First-principles data

[derived from a calculation of effective masses (r2SCAN on HSE06+D3's structure, without spin-orbit coupling)] CaHI in P4/nmm: average in-plane hole effective mass (r2SCAN) = 1.79 m_e
[derived from a calculation of effective masses (r2SCAN on HSE06+D3's structure, without spin-orbit coupling)] CuInP2Se6 in R3: average in-plane hole effective mass (r2SCAN) = 0.76 m_e
[derived from a calculation of effective masses (r2SCAN on HSE06+D3's structure, without spin-orbit coupling)] tetragonal BiOBr: average in-plane hole effective mass (r2SCAN) = 0.75 m_e